Simulation summary

Task: estimate the PBEsol result for ThCu2Sb2 (P-3m1) (+1.5% biaxial strain in the (0001) plane).
Answer: atomic volume 23.1 A^3/atom

Q: What does r2SCAN give for KNiAu3C6N6 (P312)?
A: The atomic volume is 18.0 A^3/atom.

Task: estimate the PET-OMAD-S (machine-learned potential) result for Ba2ZnAsSb (Cmc21).
Answer: atomic volume 33.3 A^3/atom

Q: What does r2SCAN give for SnSb2Se2Te2 (Imm2)?
A: The atomic volume is 31.5 A^3/atom.

Q: What does PBEsol give for IrPtSi2 (Pmc21)?
A: The atomic volume is 14.5 A^3/atom.

Q: What does r2SCAN give for V6CuCo (Pm-3)?
A: The atomic volume is 12.6 A^3/atom.

Q: What does r2SCAN+rVV10 give for VSCl (C2/m)?
A: The atomic volume is 18.3 A^3/atom.

Task: estimate the CHGNet 0.3.0+D3(BJ) (machine-learned potential) result for C4Cl3CoO4Si (R3) ([11-20] axis strained uniaxially by -1.5%).
Answer: atomic volume 18.8 A^3/atom